DFT results

Task: estimate the transition-state theory on rev-vdW-DF2//r2SCAN+rVV10 (no better than guessing on published processes) result for the initial uptake of tricarbonyl(trimethylenemethane)ruthenium after the inhibitor butanethiol (100 Pa; a full layer wherever it stays) on bare C54-TiSi₂(001) surface relative to amorphous SiO₂ (OH density 4.1 nm⁻²) (precursor pressure at the surface 10 Pa) (remark: this method missed its lab check on sticking probabilities; first steps on ideal surfaces, not a film's selectivity; one patch of a glass that a learned potential made; the reference surface relaxed to a lower form; the slab has a lower form; this approach missed its lab check on selectivity; uptake on TiSi2(001) is rough).
Answer: orders of magnitude in uptake-rate ratio, TiSi₂(001) over SiO₂, at 150 °C -40.5